Computed values

Formula & Case & Method & Remark & Marcus barrier for hole capture in charge state -1 [eV] \\
\hline
alpha-gallium mononitride & complex formed by a H interstitial defect and an As atom occupying a N lattice site, overall spin moment 1 μB when the defect charge is 0, 0 μB when it is -1, metastable arrangement when it is 0 & hybrid DFT (HSE06) & one charge is never the lowest (negative U); other motions may carry the capture; such barriers missed their lab check, and real ones can be far lower & 0.35 \\